Simulation summary

HSE run on rhombohedral SrUO4 finished: net magnetic moment μ = 0.00 μB/atom
r²SCAN run on ZrSiS in P4/nmm, No. 129 finished: net magnetic moment μ = 0.00 μB/atom